Computed values

optB88-vdW run on NaYAsBr (P4/mmm), -2% biaxial strain in the (001) plane finished: cell volume per atom = 24.5 Å³/atom
HSE06@PBE run on pyrochlore Ge2O7Y2 (Fd-3m), -1.2% strain applied along the [111] axis finished: theoretical lowest direct band-gap energy E_dir = 5.255 eV
DFT (LDA) run on MoS2Se2V (P3m1) finished: DOS within ~0.2 eV of E_F = 0.546 states/eV per atom, spin polarization near the Fermi level = -6.13 %, maximum site-projected spin moment = 0.146 μ_B
CHGNet 0.3.0 (machine-learned potential) run on O2Ti (Fd-3m) finished: polycrystalline longitudinal elastic wave velocity v_l = 6.892 km/s, shear sound speed (polycrystalline) = 3.660 km/s, θ_D from the mean sound velocity = 523.5 K [experiment: O2Ti (phase not stated): Debye temperature 782 K; O2Ti (rutile, P42/mnm): longitudinal speed of sound 9.2 km/s (single crystal, 298 K, Hill average from single-crystal constants, Brillouin scattering), transverse speed of sound 5.076 km/s (single crystal, 298 K, Hill average from single-crystal constants, Brillouin scattering)]
r²SCAN+D3(BJ) run on BaLi2S2 (P-3m1) finished: E_f = -1.89 eV per atom
DFT-r2SCAN run on GaIn2P3 (Imm2) (remark: doubtful: it includes the strain energy of another functional's geometry) finished: E_f = -0.40 eV per atom
MACE-MPA-0+D3(BJ) (machine-learned potential) run on WSTe (P-6m2) finished: cell volume per atom = 21.0 Å³/atom
r²SCAN+D3(BJ) run on ZrMoS4 (Cm) finished: E_f = -1.23 eV per atom
DFT-HSE06 run on ordered Cd0.5Zn0.5O (P3m1) finished: theoretical lowest direct band-gap energy E_dir = 1.079 eV
rev-vdW-DF2 run on WMo3S8 (P-6m2) finished: directional harmonic mean hole mass ⟨1/m_h*⟩⁻¹ = 0.785 m₀
PBE+D3(BJ) run on Al2In4P5Sb (Pm), -4.5% strain applied along the [001] axis finished: electron band mass = 0.11 m₀
PET-OMat-S (machine-learned potential) run on Cs4Ti2S5 (Cm) finished: cell volume per atom = 42.8 Å³/atom